Q: What does HSE06 give for a Te atom occupying an O lattice site in bixbyite In2O3 in Ia-3 (total magnetization (μB): 1 for q = +3, 0 for q = +2, metastable minimum for q = +2) (remark: it has rearranged away from the named sites; one charge is never the lowest (negative U); from an extrapolated curve; such values missed their lab check)?
A: The Franck–Condon shift d_FC in charge state +2, from the geometry of charge state +3 is 0.96 eV and the S (q = +2, from the q = +3 geometry) is 43.

Task: estimate the HSE06 result for a Hf atom occupying an Al lattice site in theta-Al2O3 (Al site surrounded by 6 O atoms averaging 1.93 Å away, m_tot(q = +1) = 0 μB, m_tot(q = 0) = 1 μB) (remark: from an extrapolated curve; such values missed their lab check).
Answer: Franck–Condon shift d_FC in charge state 0, from the geometry of charge state +1 1.35 eV and S (q = 0, from the q = +1 geometry) 32